Computed values

## protolytic elimination of CH4 from SiH(CH3)2(NH2) + NH3 to form SiH(CH3)(NH2)2 in the gas phase
CCSD(T)//ωB97X-D3(BJ) results
298 K reaction enthalpy: -66.1 kJ mol⁻¹